DFT results

r2SCAN+rVV10 predicts that ScGeBiTe$_4$ (R3m, no. 160) (remark: doubtful) has an electron band mass of 0.83 mₑ.
GGA-PBEsol gives a $\mathrm{V_{Ba}}^{×}$ center (site 2 of 2) in Ba$_2$SrPbSe$_4$ (P2/m, no. 10) (supercell size: 32 atoms, reference: pure elements) (remark: doubtful) a defect formation enthalpy ΔH$_f$ of 6.57 eV.
r2SCAN+rVV10 predicts that PbSn$_3$S$_4$ (Pm, no. 6) has a unit cell dimension a of 6.224 Å, a b of 4.073 Å, a length of lattice vector c of 8.330 Å, a D$_{calc}$ of 5.844 g/cm^3, a mean nearest-neighbour distance of 2.622 Å and a mean nearest-neighbour distance of S of 2.612 Å.
r²SCAN gives the (100) surface of Ba2MnB2O6 (C2/m) (12.5 Å film) (remark: not the ground state) a max. atomic spin moment m$_s$ of 4.412 μB.
r²SCAN predicts that Pd$_2$InS$_3$ (P$\bar{3}$m1, no. 164) has a density of electronic states g(E) within roughly 0.4 eV on either side of the Fermi level of 0.426 states/eV per atom.
r²SCAN gives Ti substituting for Sc in ScRh2Pt (P4/mmm) (1 in 8) a density of electronic states g(E) within roughly 0.4 eV on either side of the Fermi level of 0.800 states/eV per atom.
r²SCAN predicts that Sr$_3$Pd$_2$Al$_9$ (Immm, no. 71) has a density of electronic states g(E) within roughly 0.4 eV on either side of the Fermi level of 0.369 states/eV per atom.
SCAN+rVV10 predicts that a $\mathrm{V_{O}}^{×}$ center (next to 1 Ti) in tetragonal perovskite BaTiO$_3$ (supercell size: 30 atoms) (remark: doubtful) has a total spin moment per cell of 1.945 μB.
GGA-PBEsol predicts that Y$_5$HfN$_6$ (C2/m, no. 12) (remark: without LO-TO splitting) has an ω$_{max}$(Γ) of 567 1/cm.
r²SCAN gives TiMoN (I4$_1$md, no. 109) a volume of 12.0 Å3/atom.
HSE predicts that TaMo$_3$Se$_6$Te$_2$ (P1, no. 1) has a density of electronic states g(E) within roughly 0.4 eV on either side of the Fermi level of 0.299 states/eV per atom.
HISS gives the (100) surface of MgCd4Se5 (I-4) (14.4 Å film) a computed minimum direct band gap of 1.860 eV.
HISS predicts that NaSrCuF$_6$ (P312, no. 149) has a computed ε(lowest unoccupied) − ε(highest occupied) of 5.077 eV and a max. atomic spin moment m$_s$ of 1.363 μB.
r2SCAN+rVV10+SOC predicts that a $\mathrm{Pb_{Hf}}$ center (14-fold site) in Hf$_3$AlN (Cmcm, no. 63) (1 in every 18 substituted) has a density of electronic states g(E) within roughly 0.4 eV on either side of the Fermi level of 0.503 states/eV per atom.
r2SCAN+D3(BJ) predicts that a $\mathrm{Li_{Mg}}$ center (6-fold site) in Mg$_2$PdO$_4$ (Imma, no. 74) (1 in every 16 substituted) has a total spin moment per cell of 0.987 μB and a max. atomic spin moment m$_s$ of 0.114 μB.
HSE predicts that the (11$\bar{2}$0) surface of V$_4$SnC$_2$Se (P$\bar{6}$m2, no. 187) (t$_{film}$ = 4.6 Å) has a vacuum work function of 4.21 eV.
HSE12s gives the (110) surface of Cs5HF4 (I4/m) (20.1 Å film) a computed electronic band gap of 3.09 eV.
HSE06+D3 gives BiSbSeTe2 (P2/m) a mixing energy relative to Sb$_2$SeTe$_2$ and Bi$_2$SeTe$_2$ in the R$\bar{3}$m structure of 2.392 meV atom⁻¹.
r²SCAN predicts that a $\mathrm{As_{Se}}$ center in a sheet of Sn$_3$S$_4$Se$_2$ (x_As = 16.7%) (remark: doubtful) has a vacuum work function of 6.28 eV.
GGA-PBEsol predicts that La$_2$Sc$_4$As$_2$S (Cm, no. 8) has a ΔE$_f$ of -1.06 eV per atom.
r²SCAN predicts that the (10$\bar{1}$1) surface of hcp Ru (P6$_3$/mmc, no. 194) (t$_{film}$ = 4.1 Å) has a density of electronic states g(E) within roughly 0.2 eV on either side of the Fermi level of 1.085 states/eV per atom.
r2SCAN+SOC predicts that the (110) surface of LaYInGa (F$\bar{4}$3m, no. 216) (t$_{film}$ = 5.3 Å) has a density of electronic states g(E) within roughly 0.2 eV on either side of the Fermi level of 1.052 states/eV per atom.
rev-vdW-DF2 gives InGa$_7$TeSe$_7$ (P1, no. 1) a unit cell dimension a of 3.866 Å, a b of 6.684 Å and a length of lattice vector c of 16.81 Å.
HSE predicts that Si$_7$C$_5$Ge$_2$ (Imm2, no. 44) has a density of electronic states g(E) within roughly 0.4 eV on either side of the Fermi level of 0.104 states/eV per atom.